First-principles data

PuOF (plutonium(III) oxyfluoride) (space group P4/nmm, No. 129) by PBEsol+U -> volume 15.0 Å³ per atom
ordered Sn0.3125Ge0.4375Si0.25 (space group P3m1, No. 156) by r²SCAN -> lattice constant a 4.160 Å, lattice constant c 27.45 Å